Computed values

formula & space group & case & functional & remark & result \\
\hline
1T-SnSSe & - & Sb-on-Se substitution, under +0.75% of biaxial strain in the (0001) plane, 1 in 9 & HSE03 & doubtful & net spin moment of the cell 1 μB \\
monoclinic Al$_{2}$S$_{3}$ & No. 9 & neutral vacant Al site (site 2 of 2), 30-atom cell & r2SCAN+D3(BJ)-ATM & - & net spin moment of the cell 1 μB; largest spin moment on one atom 0.215 μB \\
rhombohedral BP & No. 160 & O-on-P substitution, 1 in 25 & GGA-PBEsol & doubtful: the moment doesn't fit the electron count, so bands are partly filled on this k-mesh & net spin moment of the cell 0.769 μB; largest spin moment on one atom 0.080 μB \\
Hf$_{2}$SnS$_{3}$Se$_{3}$ & - & Sb-on-Se substitution (site 3 of 3) in a sheet, 1 in 9 & SCAN & doubtful & net spin moment of the cell 0.500 μB; largest spin moment on one atom 0.048 μB \\